Q: What does optB88-vdW give for a 2D sheet of HgGaTeI (P3m1) (1 layer) (remark: doubtful)?
A: The ionization energy is 5.61 eV.

Q: What does PBEsol give for the (11-20) surface of CsNa5Bi2 (P3m1) (5.4 Å film)?
A: The ionization energy is 2.53 eV.

Task: estimate the HSE12 result for a 2D sheet of TlAsS2 (P-1) (2 layers).
Answer: ionization energy 5.44 eV

Q: What does LDA give for a HgC4N2H4Br2(100) slab (C2/m) (6.0 Å film)?
A: The ionization energy is 5.89 eV.

Task: estimate the HSEsol result for a CsAuC2(110) slab (P4/mmm) (6.7 Å film).
Answer: ionization energy 5.21 eV

Q: What does optB88-vdW give for the (010) surface of ScWN3 (P21/m) (5.2 Å film)?
A: The ionization energy is 4.30 eV.

Q: What does LDA give for a Rb2RhCo2S4(110) slab (Fmmm) (9.8 Å film)?
A: The ionization energy is 3.42 eV.

Q: What does LDA give for a 2D sheet of ordered In0.875Ga0.125Se (Cm) (1 layer) (remark: doubtful)?
A: The ionization energy is 6.00 eV.

Task: estimate the SCAN+rVV10 result for the point defect V(Se)^{0} (next to 3 Sb) in a sheet of InSbSSe2 (35-atom cell) (remark: doubtful).
Answer: ionization energy 5.41 eV

Q: What does TM give for a RbMoTeO6(11-20) slab (P312) (10.7 Å film)?
A: The ionization energy is 7.15 eV.

Task: estimate the PBEsol result for an ordered CdS0.4Se0.6(100) slab (I-4m2) (4.2 Å film).
Answer: ionization energy 5.72 eV

Task: estimate the HSE06 result for a K2CdGeO4(100) slab (I-4) (11.8 Å film).
Answer: ionization energy 6.35 eV

Task: estimate the LDA result for an InGaNSb(100) slab (Pmn21) (11.5 Å film).
Answer: ionization energy 4.76 eV

Task: estimate the TASK result for a SrCu2Se2(10-11) slab (P-3m1) (9.5 Å film).
Answer: ionization energy 3.29 eV

Q: What does LDA give for a 2D sheet of TiS2I2 (C2/m) (1 layer)?
A: The ionization energy is 5.98 eV.

Task: estimate the vdW-DF-C09 result for an alpha-LiIO3(10-10) slab (4.7 Å film).
Answer: ionization energy 6.18 eV

Task: estimate the r2SCAN result for an Ag5F4Br(100) slab (I4/m) (7.8 Å film) (remark: doubtful: the cells may differ in a second way, such as a distortion that only some of them made, so their differences needn't come from the stated change).
Answer: ionization energy 5.75 eV

Task: estimate the r2SCAN+SOC result for a RaWF6(11-20) slab (R-3m) (7.6 Å film).
Answer: ionization energy 3.62 eV

Task: estimate the HISS result for a 2D sheet of YInI6 (C2) (3 layers).
Answer: ionization energy 7.44 eV

Task: estimate the r2SCAN result for a BaMo3Te3(0001) slab (P63/m) (4.6 Å film).
Answer: ionization energy 4.81 eV

Task: estimate the PBEsol result for a RbZnI3(001) slab (C2/m) (5.8 Å film).
Answer: ionization energy 5.90 eV

Task: estimate the HSE06 result for a Cs2PdBi2(010) slab (Cmcm) (15.1 Å film).
Answer: ionization energy 2.61 eV

Q: What does HSE12 give for a BaGaAlTe4(100) slab (P4/nbm) (8.4 Å film)?
A: The ionization energy is 6.18 eV.

Task: estimate the r2SCAN result for the (11-20) surface of CsTlO2 (R-3m) (7.1 Å film).
Answer: ionization energy 4.32 eV